DFT (r2SCAN) predicts that LaY2Ge4 [Immm, no. 71] has a second-order elastic constant C44 of 49.4 GPa, a second-order elastic constant C55 of 7.8 GPa and a second-order elastic constant C66 of 76.4 GPa.